ωB97X-D3(BJ) predicts that the gas-phase oxidative addition of H₂O to Pt(CH₃)₂(CO) to form PtH(CH₃)₂(OH)(CO) (remark: a species has a lower, rearranged form) has a ΔS_rxn at 298 K and 1 bar of -152.1 J/(mol K) and a zero-point energy correction to the reaction enthalpy of 7.7 kJ mol⁻¹.

ωB97X-D3(BJ) gives the gas-phase ligand-exchange reaction MoF₅ + SiH₃N(CH₃)₂ → Mo(N(CH₃)₂)F₄ + SiH₃F a ΔS_rxn at 298 K and 1 bar of -28.4 J/(mol K) and a zero-point energy correction to the reaction enthalpy of 2.8 kJ mol⁻¹.

ωB97X-D3(BJ) gives the gas-phase insertion MoI4 + SiF2 → Mo(SiF2I)I3 a ΔS_rxn at 298 K and 1 bar of -160.4 J/(mol K) and a zero-point energy correction to the reaction enthalpy of 7.1 kJ mol⁻¹.

ωB97X-D3(BJ) gives the gas-phase silylation Mo(CH2CHCH2)Cp(CO)2 + SiHCl3 → Mo(SiCl3)Cp(CO)2 + CH3CHCH2 (remark: an atom bridges the metal and another atom in the product) a ΔS_rxn at 298 K and 1 bar of 22.9 J/(mol K) and a zero-point energy correction to the reaction enthalpy of 0.2 kJ mol⁻¹.

ωB97X-D3(BJ) predicts that the gas-phase ligand exchange Ni(acac)2 + Al(CH3)2Cl → Ni(acac)Cl + Al(acac)(CH3)2 (acac: acetylacetonate) (remark: a ground state's spin is unsure) has a ΔS_rxn at 298 K and 1 bar of -4.8 J/(mol K) and a zero-point energy correction to the reaction enthalpy of 1.7 kJ mol⁻¹.

ωB97X-D3(BJ) predicts that the gas-phase formation of RuH₂(O)F₂ and HF from RuH(O)F₃ and H₂ by protonolysis (remark: a species has a lower, rearranged form) has a ΔS_rxn at 298 K and 1 bar of 26.1 J/(mol K) and a zero-point energy correction to the reaction enthalpy of 10.9 kJ mol⁻¹.

ωB97X-D3(BJ) predicts that the gas-phase oxidative addition Mo(EtCp)2 + NH3 → MoH(EtCp)2(NH2) has a ΔS_rxn at 298 K and 1 bar of -179.7 J/(mol K) and a zero-point energy correction to the reaction enthalpy of 8.3 kJ mol⁻¹.

ωB97X-D3(BJ) gives the ligand-exchange pathway from HfH(CH₃O)₃ + AlH₃ to HfH₂(CH₃O)₂ + AlH₂(CH₃O) in the gas phase a ΔS_rxn at 298 K and 1 bar of 32.7 J/(mol K) and a zero-point energy correction to the reaction enthalpy of 3.4 kJ mol⁻¹.